First-principles data

## AlInS3, isolated sheet
HSE results
IP: 7.59 eV

## SnMgCs2Te4 (#121), (100)-oriented surface, 13.6-Å-thick slab
GGA-PBEsol results
IP: 5.28 eV

## RbO4I (I41/a), (100) surface, 9.0 Å film
r²SCAN results
IP: 7.50 eV

## Ca2SrN2 (#164), (11-20)-oriented surface, 9.8-Å-thick slab
r²SCAN results
IP: 2.86 eV

## Cd3MgS2Se2 (#160), (11-20)-oriented surface, 4.2-Å-thick slab
r²SCAN results
IP: 6.25 eV

## perovskite IrSrO3 (#62), (001)-oriented surface, 11.0-Å-thick slab
HSEsol+SOC results
remark: doubtful: this k-mesh is coarse for a metal
IP: 5.52 eV

## Ga2SeS (#160), isolated sheet, 2-layer
DFT-LDA results
remark: doubtful
IP: 5.61 eV

## MgB2S4 (#87), (101)-oriented surface, 12.3-Å-thick slab
GGA-PBEsol results
IP: 6.15 eV

## HfO2 (Pmn21), (010) surface, 10.2 Å film
r²SCAN-L results
IP: 7.78 eV

## Al2Te3 (#9), (010)-oriented surface, 6.3-Å-thick slab
LAK results
IP: 5.37 eV

## TlBaSb (#186), (10-10)-oriented surface, 16.7-Å-thick slab
GGA-PBEsol results
IP: 3.28 eV

## CsAgBr2, (100) film, about 10 Å thick
HSEsol results
IP: 6.17 eV

## BiHgAs (#156), (11-20)-oriented surface, 10.2-Å-thick slab
MS-B86bl results
IP: 4.24 eV

## UB2O6 (#15), isolated sheet, 2-layer
PBEsol+U+D4 results
IP: 8.22 eV

## CsBH4 (#216), (001)-oriented surface, 3.6-Å-thick slab
r²SCAN results
IP: 6.56 eV

## HoRbS2 (#166), (11-20)-oriented surface, 4.0-Å-thick slab
r²SCAN results
remark: not the ground state
IP: 5.39 eV

## HfSr2S4 (#55), (100)-oriented surface, 18.2-Å-thick slab
r²SCAN results
IP: 5.32 eV

## SnPb4S5 (#12), (010)-oriented surface, 4.1-Å-thick slab
r²SCAN+rVV10 results
IP: 4.92 eV

## SnZrS4 (#12), isolated sheet, 1L nanosheet
TASK results
IP: 7.14 eV

## ZnIn4P4S (R3m), (11-20) surface, 4.1 Å film
GGA-PBEsol results
IP: 5.41 eV

## PbK2SeTe (#11), (010)-oriented surface, 11.3-Å-thick slab
HSEsol results
IP: 4.38 eV

## CsNaTe (P4/nmm), (100) surface, 7.9 Å film
DFT-LDA results
IP: 4.00 eV

## GaZnAsS (#160), (11-20)-oriented surface, 13.7-Å-thick slab
r²SCAN results
IP: 5.54 eV

## SnPbCa2O6, film, in (010) orientation,, approximately 12 Å thick, indexed in the ordered unit cell, with Se on the outermost O sites
GGA-PBEsol results
IP: 6.33 eV